At the transition-state theory on optB88-vdW//r²SCAN+rVV10 level, the reaction [C6H5FN]* + MoCl5 → Cl* + [C6H5FN]MoCl4 at a full inhibitor layer of FC6H4NH2 (bound by FC6H4NH2 + OH* → C6H5NF* + H2O; 3.6 per nm²), less one molecule per cell, on amorphous Al2O3 with 7.2 OH per nm² (1.11 nm² cell, gas at 10 Pa) (remark: not checked against measurements; from a constrained structure, not a true saddle; one patch of a glass that a learned potential made; the products lie above the transition state; the separated products may be too high; the slab has a lower form; with estimated vibrations) shows a log10(net TOF / s⁻¹) at 250 °C, without competing reactions of -0.4, a log10(net TOF / s⁻¹) at 400 °C, without competing reactions of -0.8 and a log10(net TOF / s⁻¹) at 550 °C, without competing reactions of -1.0.
At the transition-state theory on r²SCAN+rVV10 level, the reaction MoF6 → MoF5* + F* at a full inhibitor layer of ethanol (bound by EtOH → C2H5O* + ½ H2; 6.7 per nm²) on bare W(110) (1.48 nm² cell, gas at 10 Pa) (remark: not checked against measurements; from a constrained structure, not a true saddle; the adsorbed precursor is ionized, so this holds only at about one per cell; the rate leaves out the wait in a deeper state, so may be far too fast; the top may be a constrained point on the way into the layer; with estimated vibrations) shows a log10(net TOF / s⁻¹) at 250 °C, without competing reactions of 4.2, a log10(net TOF / s⁻¹) at 400 °C, without competing reactions of 4.1 and a log10(net TOF / s⁻¹) at 550 °C, without competing reactions of 4.1.
According to transition-state theory on r²SCAN+rVV10, the reaction Co(CO)2* + H2 → Co(CO)(H2)* + CO on O-Co(CO)₂*-modified a-SiO₂ (4.1 OH per square nanometre), the chemisorbed product of O-H* + CoCp(CO)2 → O-Co(CO)₂* + CpH (1.45 nm² cell, gas at 10 Pa) (remark: not checked against measurements; a lower path may exist; no saddle was found; one patch of a glass that a learned potential made; the precursor's own reaction is doubtful; the slab has a lower form) has a log10(net TOF / s⁻¹) at 150 °C, without competing reactions of -10.7, a log10(net TOF / s⁻¹) at 250 °C, without competing reactions of -7.7, a log10(net TOF / s⁻¹) at 350 °C, without competing reactions of -5.6 and a log10(net TOF / s⁻¹) at 450 °C, without competing reactions of -4.2.
At the transition-state theory on rev-vdW-DF2//r²SCAN+rVV10 level, the reaction Ru(tmm)(CO)3 → Ru(tmm)(CO)2* + CO* (Ru(tmm)(CO)3 = tricarbonyl(trimethylenemethane)ruthenium) at a full inhibitor layer of acetic acid (bound by AcOH → C2H3O* + O* + ½ H2; 3.9 per nm²), less one molecule per cell, on clean Mo(110) (1.54 nm² cell, gas at 10 Pa) (remark: not checked against measurements; from a constrained structure, not a true saddle; the inhibitors move aside, over an unknown barrier; the top is only an upper limit; the top may be a constrained point on the way into the layer; with estimated vibrations) shows a log10(net TOF / s⁻¹) at 150 °C, without competing reactions of -13.0, a log10(net TOF / s⁻¹) at 250 °C, without competing reactions of -11.1 and a log10(net TOF / s⁻¹) at 350 °C, without competing reactions of -9.7.
At the transition-state theory on rev-vdW-DF2//r²SCAN+rVV10 level, the reaction Ru(chd)(CO)2* + H2 → Ru(chd)(CO)(H2)* + CO on TiN(111), with a full layer of O in the places of the next N, and H on one O in three, carrying the product of Ru(chd)(CO)3 → Ru(chd)(CO)2* + CO (0.93 nm² cell, gas at 10 Pa) (remark: not checked against measurements; the ligand could probably leave far faster unaided; the saddle may be that of another motion; with estimated vibrations) shows a log10(net TOF / s⁻¹) at 150 °C, without competing reactions of -17.6, a log10(net TOF / s⁻¹) at 250 °C, without competing reactions of -13.8, a log10(net TOF / s⁻¹) at 350 °C, without competing reactions of -11.1 and a log10(net TOF / s⁻¹) at 450 °C, without competing reactions of -9.2.
According to transition-state theory on r²SCAN+rVV10, the reaction Al(iBu)3 → C12H26Al* + H* (by C-H scission; Al(iBu)3 = triisobutylaluminium) at a full inhibitor layer of aniline (bound by aniline → C6H6N* + ½ H2; 5.4 per nm²) on clean Cu(111) (1.48 nm² cell, gas at 10 Pa) (remark: not checked against measurements; a surface atom is drawn up, over an unknown barrier; an unconfirmed saddle; assumes that the H is carried off; other bonds change too; with estimated vibrations) has a log10(net TOF / s⁻¹) at 150 °C, without competing reactions of -19.3, a log10(net TOF / s⁻¹) at 250 °C, without competing reactions of -16.1 and a log10(net TOF / s⁻¹) at 350 °C, without competing reactions of -13.8.
At the transition-state theory on rev-vdW-DF2//r²SCAN+rVV10 level, the reaction [C2H5O]* + Hf(NMe2)4 → NMe2* + [C2H5O]Hf(NMe2)3 (Hf(NMe2)4 = tetrakis(dimethylamido)hafnium) at a full inhibitor layer of ethanol (bound by EtOH → C2H5O* + ½ H2; 7.8 per nm²) on uncovered cubic TaN(100) in a distorted form (1.54 nm² cell, gas at 10 Pa) (remark: not checked against measurements; a structure isn't fully relaxed; a surface atom is drawn up, over an unknown barrier; from a constrained structure, not a true saddle; its electronic state is in doubt; the final products' energy is unknown; the ideal slab's distortion is peculiar to this cell; with estimated vibrations) shows a log10(net TOF / s⁻¹) at 150 °C, without competing reactions of -56.3, a log10(net TOF / s⁻¹) at 250 °C, without competing reactions of -47.2 and a log10(net TOF / s⁻¹) at 350 °C, without competing reactions of -41.0.
At the transition-state theory on optB88-vdW//r²SCAN+rVV10 level, the reaction [C2H3O2]* + MoCp2H2 → H* + [C2H3O2]MoH(C5H5)2 (MoCp2H2 = bis(cyclopentadienyl)dihydridomolybdenum) at a full inhibitor layer of acetic acid (bound by AcOH + NH2* → C2H3O2* + NH3; 4.3 per nm²), less one molecule per cell, on amorphous Si₃N₄ surface with 4.3 NH₂ nm⁻² and 4.3 NH nm⁻² (1.16 nm² cell, gas at 10 Pa) (remark: not checked against measurements; a higher saddle may lie on the way; an unconfirmed saddle; its edge-sharing tetrahedra may be unusually reactive; one patch of a glass that a learned potential made; the slab has a lower form; with estimated vibrations) shows a log10(net TOF / s⁻¹) at 150 °C, without competing reactions of -26.1, a log10(net TOF / s⁻¹) at 250 °C, without competing reactions of -21.4 and a log10(net TOF / s⁻¹) at 350 °C, without competing reactions of -18.2.
At the transition-state theory on optB88-vdW//r²SCAN+rVV10 level, the reaction HfCl4 → HfCl3* + Cl* at a full inhibitor layer of CF3C2H4SH (bound by CF3C2H4SH + OH* → C3H4SF3* + H2O; 3.3 per nm²) on amorphous HfO₂ with 6.7 OH/nm² (1.19 nm² cell, gas at 10 Pa) (remark: not checked against measurements; from a constrained structure, not a true saddle; one patch of a glass that a learned potential made; the product can fall back, so it assumes a further step that takes 1 s; the top may be a constrained point on the way into the layer; with estimated vibrations) shows a log10(net TOF / s⁻¹) at 150 °C, without competing reactions of -8.1, a log10(net TOF / s⁻¹) at 250 °C, without competing reactions of -8.8 and a log10(net TOF / s⁻¹) at 350 °C, without competing reactions of -9.5.
According to transition-state theory on rev-vdW-DF2//r²SCAN+rVV10, the reaction Ru(EtCp)2 → Ru(EtCp)* + EtCp* (with further changes of bonds; Ru(EtCp)2 = bis(ethylcyclopentadienyl)ruthenium) on Ge(100)-(2×1) with H-Ge-Ge-H surface dimers (one H per dimer atom) (1.28 nm² cell, gas at 10 Pa) (remark: this method missed its lab check on sticking probabilities; a lower path may exist; other bonds change too; with estimated vibrations) has a log10(net TOF / s⁻¹) at 150 °C, without competing reactions of -28.7, a log10(net TOF / s⁻¹) at 250 °C, without competing reactions of -23.2, a log10(net TOF / s⁻¹) at 350 °C, without competing reactions of -19.4 and a log10(net TOF / s⁻¹) at 450 °C, without competing reactions of -16.6.
According to transition-state theory on r²SCAN+rVV10, the reaction HfCp(NMe2)3 → Hf(C5H5)(NMe2)2* + NMe2* (HfCp(NMe2)3 = (cyclopentadienyl)tris(dimethylamido)hafnium) at a full inhibitor layer of 1-octanethiol (bound by OctSH → C8H17S* + ½ H2; 5.7 per nm²), less one molecule per cell, on clean Ru(0001) (1.57 nm² cell, gas at 10 Pa) (remark: not checked against measurements; from a constrained structure, not a true saddle; the final products' energy is unknown; the inhibitors move aside, over an unknown barrier; the reference layer relaxed to a lower form; with estimated vibrations) has a log10(net TOF / s⁻¹) at 150 °C, without competing reactions of -67.8, a log10(net TOF / s⁻¹) at 250 °C, without competing reactions of -56.2 and a log10(net TOF / s⁻¹) at 350 °C, without competing reactions of -48.2.
According to transition-state theory on r²SCAN+rVV10, the reaction C2H3O2* + H2 → AcOH + H* at a full inhibitor layer of acetic acid (bound by AcOH → C2H3O2* + ½ H2; 6.8 per nm²) on bare Co(0001) (1.47 nm² cell, gas at 10 Pa) (remark: this method missed its lab check on layers' densities and losses; includes a rearrangement of the surface; other bonds change too) has a log10(net TOF / s⁻¹) at 150 °C, without competing reactions of 0.0, a log10(net TOF / s⁻¹) at 250 °C, without competing reactions of 0.6, a log10(net TOF / s⁻¹) at 350 °C, without competing reactions of 1.0 and a log10(net TOF / s⁻¹) at 450 °C, without competing reactions of 1.3.
According to transition-state theory on rev-vdW-DF2//r²SCAN+rVV10, the reaction Ru(tmm)(CO)3 → Ru(tmm)(CO)2* + CO (Ru(tmm)(CO)3 = tricarbonyl(trimethylenemethane)ruthenium) at a full inhibitor layer of 3-hexyne (bound by hexyne + H* → C6H11*; 2.7 per nm²), less one molecule per cell, on amorphous MoO₃ with 4.1 OH/nm² (model of the native oxide on Mo) (1.46 nm² cell, gas at 10 Pa) (remark: not checked against measurements; an unconfirmed saddle; one patch of a glass that a learned potential made; with estimated vibrations) has a log10(net TOF / s⁻¹) at 250 °C, without competing reactions of -13.5 and a log10(net TOF / s⁻¹) at 350 °C, without competing reactions of -11.3.
At the transition-state theory on HSE06-D3(BJ)//r²SCAN+rVV10 level, the reaction O-H* + HfCl4 → O-HfCl3* + HCl on La₂O₃(0001) (hexagonal, hydroxylated, 10.0 OH/nm²) (1.20 nm² cell, gas at 10 Pa) (remark: r2SCAN+rVV10 missed its lab check on sticking probabilities; a higher saddle may lie on the way; includes a rearrangement of the surface; other bonds change too; the saddle may be that of another motion; the slab has a lower form; the surface has many forms, and lower ones may exist) shows a log10(net TOF / s⁻¹) at 150 °C, without competing reactions of -3.7, a log10(net TOF / s⁻¹) at 250 °C, without competing reactions of 0.0, a log10(net TOF / s⁻¹) at 350 °C, without competing reactions of 2.5 and a log10(net TOF / s⁻¹) at 450 °C, without competing reactions of 3.8.
According to transition-state theory on ωB97M-V//r²SCAN+rVV10, the reaction Zr(NMe2)4 → Zr(NMe2)3* + NMe2* (Zr(NMe2)4 = tetrakis(dimethylamido)zirconium) at a full inhibitor layer of aniline (bound by aniline + OH* → C6H6N* + H2O; 2.3 per nm²), less one molecule per cell, on hydroxylated monoclinic ZrO₂(-111) with 4.5 bridging OH nm⁻² (1.33 nm² cell, gas at 10 Pa) (remark: not checked against measurements; other bonds change too; the product can fall back, so it assumes a further step that takes 1 s; with estimated vibrations) has a log10(net TOF / s⁻¹) at 150 °C, without competing reactions of 2.7, a log10(net TOF / s⁻¹) at 250 °C, without competing reactions of 2.7 and a log10(net TOF / s⁻¹) at 350 °C, without competing reactions of 0.3.
At the transition-state theory on rev-vdW-DF2//r²SCAN+rVV10 level, the reaction Ru(CO)3(dmbd·H)* + H2 → RuH(CO)3* + dmbd·H2 on amorphous WO3 with 4.1 OH per nm² (a model of tungsten's native oxide), carrying the product of O-H* + Ru(dmbd)(CO)3 → O-Ru(CO)3(dmbd·H)* (1.46 nm² cell, gas at 10 Pa) (remark: not checked against measurements; a higher saddle may lie on the way; one patch of a glass that a learned potential made) shows a log10(net TOF / s⁻¹) at 150 °C, without competing reactions of -9.2, a log10(net TOF / s⁻¹) at 250 °C, without competing reactions of -6.7, a log10(net TOF / s⁻¹) at 350 °C, without competing reactions of -5.0 and a log10(net TOF / s⁻¹) at 450 °C, without competing reactions of -3.7.
At the transition-state theory on rev-vdW-DF2//r²SCAN+rVV10 level, the reaction O-H* + RuO4 → O-RuO3(OH)* on Si₀.₅Ge₀.₅(100) whose mixed Si-Ge dimers bear OH on Si and H on Ge, on alternating sides of the row (1.22 nm² cell, gas at 10 Pa) (remark: this method missed its lab check on sticking probabilities; a lower path may exist; a lower, reacted state exists; an electron probably moves on adsorption; one random arrangement of the alloy; the product can fall back, so it assumes a further step that takes 1 s; with estimated vibrations) shows a log10(net TOF / s⁻¹) at 150 °C, without competing reactions of -7.7, a log10(net TOF / s⁻¹) at 250 °C, without competing reactions of -8.9, a log10(net TOF / s⁻¹) at 350 °C, without competing reactions of -9.6 and a log10(net TOF / s⁻¹) at 450 °C, without competing reactions of -10.1.
According to transition-state theory on rev-vdW-DF2//r²SCAN+rVV10, the reaction MoO2Br* + H2 → MoHO2* + HBr on (0001) face of AlN with NH₂ on three quarters of the surface aluminum atoms and NH₃ on the remainder, after MoO₂Br₂ converts one N-H* site to N-MoO₂Br* with loss of HBr (1.00 nm² cell, gas at 10 Pa) (remark: not checked against measurements; an unconfirmed saddle; the adsorbed by-product has given its proton to another atom; the polar slab has an unscreened field; the precursor's own reaction is doubtful; with estimated vibrations) has a log10(net TOF / s⁻¹) at 150 °C, without competing reactions of -13.8, a log10(net TOF / s⁻¹) at 250 °C, without competing reactions of -10.4, a log10(net TOF / s⁻¹) at 350 °C, without competing reactions of -8.1 and a log10(net TOF / s⁻¹) at 450 °C, without competing reactions of -6.4.
According to transition-state theory on optB88-vdW//r²SCAN+rVV10, the reaction Si-H* + Ru(tmm)(CO)3 → Si-Ru(CO)3(tmm·H)* (Ru(tmm)(CO)3 = tricarbonyl(trimethylenemethane)ruthenium) on Si(100)(2×1) saturated with one NH₂/H pair per dimer (all NH₂ on one side of the row) (1.18 nm² cell, gas at 10 Pa) (remark: r2SCAN+rVV10 missed its lab check on sticking probabilities; from a constrained structure, not a true saddle; the product can fall back, so it assumes a further step that takes 1 s; with estimated vibrations) has a log10(net TOF / s⁻¹) at 150 °C, without competing reactions of -14.6, a log10(net TOF / s⁻¹) at 250 °C, without competing reactions of -12.1, a log10(net TOF / s⁻¹) at 350 °C, without competing reactions of -10.4 and a log10(net TOF / s⁻¹) at 450 °C, without competing reactions of -10.1.
According to transition-state theory on optB88-vdW//r²SCAN+rVV10, the reaction Si-H* + MoF6 → Si-MoF5* + HF on (0001) face of 4H-SiC with a single hydrogen atom on every outermost silicon (0.98 nm² cell, gas at 10 Pa) (remark: r2SCAN+rVV10 missed its lab check on sticking probabilities; an electron probably moves on adsorption; its electronic state is in doubt; on the hexagonally stacked one of this polytype's two terraces; with estimated vibrations) has a log10(net TOF / s⁻¹) at 150 °C, without competing reactions of -27.1, a log10(net TOF / s⁻¹) at 250 °C, without competing reactions of -21.9, a log10(net TOF / s⁻¹) at 350 °C, without competing reactions of -18.4 and a log10(net TOF / s⁻¹) at 450 °C, without competing reactions of -15.8.
At the transition-state theory on HSE06-D3(BJ)//r²SCAN+rVV10 level, the reaction HfCp(NMe2)3 → Hf(C5H5)(NMe2)2* + NMe2* (HfCp(NMe2)3 = (cyclopentadienyl)tris(dimethylamido)hafnium) on hydroxylated wurtzite ZnO(0001), with 5.6 bridging OH per nm² (1.08 nm² cell, gas at 10 Pa) (remark: r2SCAN+rVV10 missed its lab check on sticking probabilities; a lower, reacted state exists; includes a rearrangement of the surface; the adsorbed molecule has a nearly broken bond; the polar slab has an unscreened field; the product can fall back, so it assumes a further step that takes 1 s; the saddle may be that of another motion; with estimated vibrations) shows a log10(net TOF / s⁻¹) at 150 °C, without competing reactions of 1.7, a log10(net TOF / s⁻¹) at 250 °C, without competing reactions of 1.3, a log10(net TOF / s⁻¹) at 350 °C, without competing reactions of 0.3 and a log10(net TOF / s⁻¹) at 450 °C, without competing reactions of -2.4.